{"compound": "hexagonal Cu₆GeWSe₈", "space_group": "P6₃mc", "method": "r2SCAN meta-GGA", "in-plane (ab) hole effective mass [m_0]": 1.4, "m*h,∥c [m_0]": 1.3}
{"compound": "Sc4ZnIn3", "space_group": "P4/mmm", "method": "r2SCAN meta-GGA", "cell volume per atom [Å^3/atom]": 21.4}
{"compound": "rhombohedral Sc₄Ru₂PtIn", "space_group": "R-3m", "method": "r2SCAN meta-GGA", "magnitude of e²qQ/h at the In site [MHz]": 27.7, "highest nuclear quadrupole resonance frequency of indium [MHz]": 4.62}
{"compound": "orthorhombic Y₃Pd₄Ge₄", "space_group": "Immm", "method": "r2SCAN meta-GGA", "real permittivity ε′ at 633 nm": -2.4, "imaginary dielectric function ε2(633 nm)": 9.7}
{"compound": "monoclinic Ac₂ZnPtO₆", "space_group": "P2₁/c", "method": "r2SCAN meta-GGA", "avg. Bader vol. (Zn) [Å^3]": 8.1, "avg. Bader vol. (Pt) [Å^3]": 12.0, "avg. Bader vol. (Ac) [Å^3]": 20.2, "avg. Bader vol. (O) [Å^3]": 11.8}
{"compound": "hexagonal Zr₆CuAl₂", "space_group": "P-62m", "method": "r2SCAN meta-GGA", "DOS at the Fermi level [per eV per atom]": 1.01}
{"compound": "monoclinic Ca₃MgU₂N₆", "space_group": "C2/m", "method": "r2SCAN meta-GGA", "number of electrons in occupied 6d states per U atom": 1.9, "occupied U 6d band centre relative to the VBM [eV]": -3.56, "number of electrons in occupied 5f states per U atom": 2.7, "occupied U 5f band centre relative to the VBM [eV]": -1.47, "number of electrons in occupied 2p states per N atom": 4.2, "occupied N 2p band centre relative to the VBM [eV]": -2.72}
{"compound": "Sr4Rh2HfO9", "space_group": "P321", "method": "r2SCAN meta-GGA", "C11 [GPa]": 176, "C12 [GPa]": 67.5, "C13 [GPa]": 70.0, "C33 [GPa]": 256, "C44 [GPa]": 43.2, "C14 [GPa]": 6.5}
{"compound": "monoclinic NiCuZn₄", "space_group": "C2/m", "method": "r2SCAN meta-GGA", "shortest Ni–Zn distance [Å]": 2.48, "shortest Cu–Zn distance [Å]": 2.52}
{"compound": "orthorhombic PdAg₃", "space_group": "Pmmn", "method": "r2SCAN meta-GGA", "unscreened free-carrier plasma energy ħω_p [eV]": 6.98, "lowest of the three principal unscreened plasma energies [eV]": 6.89, "plasmonic quality factor −ε1/ε2 at 633 nm": 0.65, "solar-weighted absorptance of an optically thick sample [%]": 29, "VLT (10 nm film) [%]": 39, "spectral width of the hyperbolic regime [eV]": 0.00}
{"compound": "monoclinic ordered GeSe₁.₅S₀.₅", "space_group": "Cm", "method": "r2SCAN+rVV10", "EFG Vzz (Ge) [×10²¹ V/m²]": 1.57, "electric field gradient asymmetry η at the germanium nucleus": 0.70, "magnitude of e²qQ/h at the Ge site [MHz]": 7.42, "highest nuclear quadrupole resonance frequency of germanium [MHz]": 1.19, "EFG Vzz (S) [×10²¹ V/m²]": -16.9, "electric field gradient asymmetry η at the sulfur nucleus": 0.61}
{"compound": "CsRb2TlBr4", "space_group": "P2/m", "method": "r2SCAN+rVV10", "C46 [GPa]": 7.6}
{"compound": "orthorhombic K₂SrMgBi₂", "space_group": "Pmc2₁", "method": "r2SCAN+rVV10", "number of electrons in occupied 3p states per K atom": 6.0, "occupied K 3p band centre relative to the VBM [eV]": -15.08, "number of electrons in occupied 6s states per Bi atom": 1.8, "occupied Bi 6s band centre relative to the VBM [eV]": -9.94, "number of electrons in occupied 6p states per Bi atom": 4.9, "occupied Bi 6p band centre relative to the VBM [eV]": -1.32}
{"compound": "tetragonal ZrTi₂SnC", "space_group": "P4/mmm", "method": "r2SCAN meta-GGA", "avg. Bader vol. (Zr) [Å^3]": 14.8, "avg. Bader vol. (Ti) [Å^3]": 11.8, "avg. Bader vol. (Sn) [Å^3]": 30.1, "avg. Bader vol. (C) [Å^3]": 14.3}
{"compound": "orthorhombic BaLaAuTe₂S", "space_group": "Cmcm", "method": "r2SCAN+rVV10", "shortest Au–S distance [Å]": 2.63, "shortest Au–Te distance [Å]": 2.76, "shortest La–S distance [Å]": 2.93, "shortest Ba–S distance [Å]": 3.21}
{"compound": "rhombohedral Ba₃Sr₃NbO₈", "space_group": "R-3m", "method": "r2SCAN meta-GGA", "cell volume per atom [Å^3/atom]": 19.1}
{"compound": "trigonal ordered W₀.₂₅Mo₀.₇₅Fe₂", "space_group": "P3m1", "method": "r2SCAN meta-GGA", "average Bader charge of W [e]": 0.18, "average Bader charge of Mo [e]": 0.33, "average Bader charge of Fe [e]": -0.15}
{"compound": "cubic Ca₆Zn₂N", "space_group": "Fm-3m", "method": "r2SCAN meta-GGA", "EFG Vzz (Ca) [×10²¹ V/m²]": -3.74, "electric field gradient asymmetry η at the calcium nucleus": 0.00, "magnitude of e²qQ/h at the Ca site [MHz]": 3.69, "highest nuclear quadrupole resonance frequency of calcium [MHz]": 0.791, "EFG Vzz (Zn) [×10²¹ V/m²]": 0.00, "EFG Vzz (N) [×10²¹ V/m²]": 0.00}
{"compound": "orthorhombic BiRu₂O₇", "space_group": "I2₁2₁2₁", "method": "r2SCAN meta-GGA", "shortest Ru–O distance [Å]": 1.86, "shortest Bi–O distance [Å]": 2.09}
{"compound": "Zr2V3Si", "space_group": "P63/mmc", "method": "r2SCAN meta-GGA", "L*": 78, "a* value": 2, "CIELAB yellow-blue coordinate b*": 1, "chroma in the CIE L*a*b* colour space": 2}
{"compound": "rhombohedral Eu₂SeI₂", "space_group": "R-3m", "method": "r2SCAN+rVV10", "shortest Eu–Se distance [Å]": 3.08, "shortest Eu–I distance [Å]": 3.20}
{"compound": "rhombohedral Fe₃ZnC", "space_group": "R-3m", "method": "r2SCAN meta-GGA", "EFG Vzz (C) [×10²¹ V/m²]": -0.17, "electric field gradient asymmetry η at the carbon nucleus": 0.00}
{"compound": "cubic VMoF₆", "space_group": "Fm-3m", "method": "r2SCAN+U shifted to the HSE06 gap", "direct-transition absorption coefficient α(589 nm) [per μm]": 0.00, "ideal solar cell efficiency for a 0.5 μm thick absorber with direct absorption only [%]": 0.3}
{"compound": "NaFeCr2O8", "space_group": "C2/m", "method": "HSE06 hybrid DFT", "max abs(m) in Fe atomic spheres [μB]": 4.04}